[r²SCAN] Ba2Ga2Zn in C2/m, No. 12: interband imaginary permittivity ε″ at 3 eV = 14, interband imaginary permittivity ε″ at 5 eV = 4.3
[r²SCAN] CuLa2Pd4Sn3 in P-4m2, No. 115: La 5d orbital occupancy per atom = 2.0, occupied La 5d band center relative to the Fermi level = -2.15 eV, La 4f orbital occupancy per atom = 0.1, occupied La 4f band center relative to the Fermi level = -1.71 eV, Pd 4d orbital occupancy per atom = 9.3, occupied Pd 4d band center relative to the Fermi level = -3.25 eV
[r²SCAN] BaCuGe3Sr in Fmmm, No. 69: optical dielectric constant (real part, 633 nm) = 7.1, ε_2 at 633 nm = 17
[r²SCAN+rVV10] Bi2AlSe2BrCl4 in P-1: in-plane conduction-band effective mass = 0.19 m0, electron effective mass for density of states calculations = 0.55 m0, effective density of states for electrons at T = 300 K = 1e+19 per cm³, energy of the next conduction band above the lowest one = 0.81 eV, effective hole mass = 0.97 m0, in-plane effective mass of holes = 0.65 m0